Computed values

- tetragonal Mo3W2Ta (P4/mmm): PBEsol room-temperature resistivity 4.6 μΩ cm
- Ti6SiSn2 (P-62m): PBEsol room-temperature resistivity 34.2 μΩ cm
- rhombohedral Sn2AsTe (R-3m): r2SCAN room-temperature resistivity 42.3 μΩ cm
- hexagonal Nb4SiC2P (P-6m2): PBEsol room-temperature resistivity 22.0 μΩ cm
- LiMg (P-6m2): PBEsol (remark: doubtful) room-temperature resistivity 9.9 μΩ cm
- tetragonal Ru4TiY3 (P4/mmm): r2SCAN room-temperature resistivity 8.5 μΩ cm
- CaLaGaSi (Amm2): PBEsol room-temperature resistivity 56.7 μΩ cm
- tetragonal Ga3Rh2Ni (P4/mmm): r2SCAN room-temperature resistivity 24.4 μΩ cm
- rhombohedral Y2ScP (R-3m): PBEsol room-temperature resistivity 82.1 μΩ cm
- hexagonal SnW (P6/mmm): PBEsol room-temperature resistivity 22.9 μΩ cm
- ScNiCu (Imma): PBEsol room-temperature resistivity 23.0 μΩ cm
- hexagonal GaCuMg (P-62m), on the lattice of MgCuAl: PBEsol room-temperature resistivity 11.2 μΩ cm
- cubic AuPtTi6 (Pm-3): r2SCAN room-temperature resistivity 58.0 μΩ cm
- tetragonal SnNi6As (P4/mmm): r2SCAN room-temperature resistivity 31.9 μΩ cm
- hexagonal Ti3C2P (P63/mmc): r2SCAN room-temperature resistivity 23.4 μΩ cm
- TiZn3 (P63/mmc): PBEsol room-temperature resistivity 32.3 μΩ cm
- trigonal V2W4CN5 (P3m1), on the lattice of Nb4V2CN5: PBEsol room-temperature resistivity 28.4 μΩ cm
- V4GaGe (P4/mmm): PBEsol room-temperature resistivity 32.9 μΩ cm
- tetragonal Ru3Sc2Hf (P4/mmm): r2SCAN (remark: doubtful) room-temperature resistivity 5.5 μΩ cm
- tetragonal Mg2Si (P4/nmm): PBEsol room-temperature resistivity 31.3 μΩ cm
- orthorhombic InY2Ge (Amm2): r2SCAN room-temperature resistivity 37.8 μΩ cm
- Ti2As3S (P4mm): r2SCAN room-temperature resistivity 46.5 μΩ cm
- tetragonal Al3RhRu4Ti2 (P4mm): r2SCAN room-temperature resistivity 15.5 μΩ cm
- HfZrCS (P-6m2): r2SCAN room-temperature resistivity 15.8 μΩ cm